First-principles data

* Mg$_3$TiPt$_4$ [P4/mmm]: DFT (r2SCAN) reflectance (λ = 450 nm) 57 %, reflectance (λ = 550 nm) 59 %, reflectance (λ = 633 nm) 64 %, reflectance (λ = 650 nm) 65 %
* Ti$_3$CrIn$_2$C$_2$ [P3m1]: DFT (r2SCAN) ρ × λ (worst axis) 142 ×10⁻¹⁶ Ω m², spin polarization of the current -8 %